Simulation summary

crystal & system & method & remark & result \\
\hline
a-InZnO (In:Zn = 1:3) & O atom (bonded to 3 In and 1 Zn; 2.92 Å from the defect) at an O vacancy (charge 0; the missing O was bonded to 4 Zn; nearest metals Zn at 1.2 Å, Zn at 1.5 Å, Zn at 2.6 Å, Zn at 3.0 Å and Zn at 3.0 Å) & HSE06 on r2SCAN geometries & such values missed their lab check; a learned potential made the glass; it may ionize in a larger cell; includes a lasting rearrangement of the glass & quadrupole coupling C_Q of ¹⁷O 3.36 MHz \\
amorphous In-Ga-Zn oxide (In:Ga:Zn = 3:2:1) & O atom (bonded to 1 In, 1 Ga and 2 Zn; to 1 Ga and 2 Zn without the defect; 2.70 Å from the defect) at an O vacancy holding one H (charge +1; as H on metal; the missing O was bonded to 2 In, 1 Ga and 1 Zn; nearest metals In at 2.0 Å, In at 2.1 Å, Ga at 2.7 Å, Zn at 2.9 Å and Zn at 3.0 Å) & r2SCAN meta-GGA & such values missed their lab check; a learned potential made the glass & quadrupole coupling C_Q of ¹⁷O -3.04 MHz; field-gradient asymmetry η 0.19 \\
a-InZnO (In:Zn = 5:1) & O atom (bonded to 3 In and 1 Zn; 2.93 Å from the defect) at interstitial H (charge -1; as H on metal; nearest metals In at 1.9 Å, In at 2.0 Å, Zn at 2.7 Å, In at 3.2 Å and In at 3.4 Å) & HSE06 on r2SCAN geometries & such values missed their lab check; a learned potential made the glass; usually not the lowest form at this charge & quadrupole coupling C_Q of ¹⁷O 3.92 MHz \\
a-GaZnO (Ga:Zn = 1:1) & O atom (bonded to 3 Ga and 1 Zn; to 2 Ga and 1 Zn without the defect; 2.88 Å from the defect) at interstitial H (charge -1; as a hydroxyl; nearest metals Zn at 2.4 Å, Zn at 2.5 Å, Ga at 2.6 Å, Zn at 2.7 Å and Ga at 2.9 Å) & LAK on r2SCAN geometries & such values missed their lab check; a learned potential made the glass; metals trap two of the electrons; the sign means little, as η is near 1 & quadrupole coupling C_Q of ¹⁷O -2.93 MHz \\
a-InGaO (In:Ga = 1:2) & O atom (bonded to 3 Ga; 2.84 Å from the defect) at an O vacancy holding two H (charge 0; as two H on metals; the missing O was bonded to 3 Ga; nearest metals Ga at 1.9 Å, Ga at 2.3 Å, Ga at 2.4 Å, Ga at 2.9 Å and Ga at 3.0 Å) & r2SCAN meta-GGA & such values missed their lab check; a learned potential made the glass & quadrupole coupling C_Q of ¹⁷O 6.38 MHz; field-gradient asymmetry η 0.26 \\
a-GaZnO (Ga:Zn = 1:2) & O atom (bonded to 1 Ga and 2 Zn at 1.82 to 1.94 Å), undefected host, quenched structure no. 3 & HSE06 on r2SCAN geometries & such values missed their lab check; a learned potential made the glass & quadrupole coupling C_Q of ¹⁷O 3.48 MHz \\
amorphous In-Ga-Zn oxide (In:Ga:Zn = 1:3:2) & O atom (bonded to 2 Ga and 1 Zn; 3.64 Å from the defect) at interstitial H (charge -1; as H on metal; nearest metals Zn at 1.7 Å, Zn at 1.7 Å, Ga at 2.6 Å, Ga at 3.0 Å and Zn at 3.6 Å) & LAK on r2SCAN geometries & such values missed their lab check; a learned potential made the glass; usually not the lowest form at this charge & quadrupole coupling C_Q of ¹⁷O 4.70 MHz \\
amorphous In-Ga-Zn oxide (In:Ga:Zn = 4:1:1) & O atom (bonded to 2 In and 1 Ga; 3.85 Å from the defect) at an O vacancy (charge +2; the missing O was bonded to 4 In; nearest metals In at 2.0 Å, In at 2.6 Å, In at 2.6 Å, In at 2.7 Å and In at 3.6 Å) & HSE06 on r2SCAN geometries & such values missed their lab check; a learned potential made the glass; includes a lasting rearrangement of the glass & quadrupole coupling C_Q of ¹⁷O 6.24 MHz \\
amorphous InGaZnO_x (In/Ga/Zn molar ratio 1/1/2) & O atom (bonded to 1 In and 3 Zn; to 2 In and 2 Zn without the defect; 2.94 Å from the defect) at interstitial H (charge +1; as a hydroxyl; nearest metals Zn at 2.4 Å, Zn at 2.4 Å, Zn at 2.5 Å, In at 2.7 Å and Zn at 2.8 Å) & LAK on r2SCAN geometries & such values missed their lab check; a learned potential made the glass; includes a lasting rearrangement of the glass & quadrupole coupling C_Q of ¹⁷O 3.54 MHz \\
amorphous InGaZnO_x (In/Ga/Zn molar ratio 1/2/1) & O atom (bonded to 2 In and 2 Zn; 3.44 Å from the defect) at interstitial H (charge -1; as H on metal; nearest metals In at 1.7 Å, Ga at 2.5 Å, Ga at 3.1 Å, Ga at 3.1 Å and In at 3.2 Å) & LAK on r2SCAN geometries & such values missed their lab check; a learned potential made the glass; usually not the lowest form at this charge & quadrupole coupling C_Q of ¹⁷O 1.59 MHz \\
amorphous Ga-Zn oxide (Ga:Zn = 5:1) & O atom (bonded to 3 Ga; 2.85 Å from the defect) at an O vacancy (charge +2; the missing O was bonded to 3 Ga; nearest metals Ga at 2.2 Å, Ga at 2.3 Å, Ga at 2.4 Å, Ga at 2.9 Å and Ga at 3.3 Å) & HSE06 on r2SCAN geometries & such values missed their lab check; a learned potential made the glass & quadrupole coupling C_Q of ¹⁷O 6.58 MHz \\
a-InZnO (In:Zn = 1:2) & O atom (bonded to 1 In and 4 Zn; 3.98 Å from the defect) at interstitial H (charge -1; as a hydroxyl; nearest metals Zn at 2.2 Å, Zn at 2.5 Å, Zn at 2.6 Å, In at 2.8 Å and In at 2.9 Å) & r2SCAN meta-GGA & such values missed their lab check; a learned potential made the glass; it may ionize in a larger cell; metals trap two of the electrons, and in HSE06 such forms are almost never as stable as charge +1 & quadrupole coupling C_Q of ¹⁷O 1.28 MHz; field-gradient asymmetry η 0.67 \\